First-principles data

Crystal & Space group & Case & Functional & Remark & Formation enthalpy [eV] \\
\hline
GeSb$_2$Te$_4$ (GST124) & R-3m & neutral antisite tellurium on the antimony sublattice, 28-atom supercell, elemental reference states & LDA & doubtful: it includes the strain energy of another functional's geometry & -0.08 \\
InBP$_2$ & P3m1 & neutral phosphorus monovacancy (4-fold site), 36-atom supercell, elemental reference states & r²SCAN & - & -0.05 \\
RhNiAs & P4/nmm & neutral antisite arsenic on the nickel sublattice, 24-atom supercell, elemental reference states & r²SCAN & doubtful: it includes the strain energy of another functional's geometry & 4.26 \\
TiCuAl$_4$ & Cmmm & neutral antisite titanium on the aluminum sublattice (site 5 of 5), 24-atom supercell, elemental reference states & MACE-MPA-0 (machine-learned potential) & - & 0.84 \\
InGaP2 & P3m1 & neutral In vacancy, 36-atom cell, from the pure elements & PBEsol & doubtful & 3.45 \\
Sc$_5$InN$_6$ & P-3m1 & neutral scandium monovacancy (site 1 of 3), 36-atom supercell, elemental reference states & PBEsol & doubtful & 9.45 \\
Cu$_6$ZnGe & P-6m2 & neutral copper monovacancy (site 2 of 2), 24-atom supercell, elemental reference states & PBEsol & - & 0.74 \\
TaPtSe$_4$ & P-3m1 & neutral antisite selenium on the platinum sublattice, 24-atom supercell, elemental reference states & r2SCAN+rVV10 & doubtful: it includes the strain energy of another functional's geometry & 1.91 \\
WN (tungsten mononitride) & P6$_3$mc & neutral boron interstitial, 36-atom supercell, N-rich conditions & PBE & - & 0.30 \\
ordered W$_{0.5}$Mo$_{0.5}$Al$_5$ & P312 & neutral aluminum monovacancy (site 3 of 5), 36-atom supercell, elemental reference states & r²SCAN & - & 2.11 \\
SiO$_2$ (silica) & P6$_3$22 & neutral oxygen monovacancy (site 1 of 2), 36-atom supercell, O-rich conditions & r²SCAN & doubtful: it includes the strain energy of another functional's geometry & 5.73 \\
Nb5Ge3 & Fmmm & neutral Ge vacancy (10-fold site), 32-atom cell, Nb-rich & PET-OMat-S (machine-learned potential) & - & 2.62 \\